We ran TASK on r2SCAN geometries on Si₃Ge (P-4m2) doped with 2.5×10²⁰ cm⁻³ phosphorus (0.694% of the Si sites) (ordered alloy, periodic array of neutral dopants, site beside 4 Si, at the undoped r2SCAN lattice, site symmetry -42m, no spin-orbit coupling) (remark: the same calculation in HSE06 missed its lab check; another form is close in energy, and other methods may prefer it; the sampled k-points may miss some valleys) and found that its Fermi level above the valence band edge is 1.044 eV, its optical effective mass of the electrons is 0.445 m_e and its unscreened plasma energy is 0.882 eV.
When Al on N's site (2.4 Å into the monoclinic HfO2(010) from the electrode's outer plane; nearest its centre are Al at 0.0 Å, O at 1.8 Å and O at 1.9 Å) in a stack of monoclinic HfO₂(010) sandwiched between TiN(001) electrodes with an excess of 3.7 O atoms/nm² is calculated with PBEsol on r2SCAN geometries (remark: atoms' shifts narrowly missed their lab check; one small model of the interface; includes a wider rearrangement of the stack; atoms move off their sites), the initial-state Ti 2p binding-energy shift caused by the defect (one atom 3.3 Å from the defect's centre, the higher in value of 2 sorts there) is -0.46 eV, the initial-state Ti 2p binding-energy shift caused by the defect (one atom 3.4 Å from the defect's centre) is -0.57 eV, the initial-state Hf 4f binding-energy shift caused by the defect (one atom 3.5 Å from the defect's centre) is 0.15 eV and the initial-state N 1s binding-energy shift caused by the defect (one atom 3.6 Å from the defect's centre) is 0.12 eV.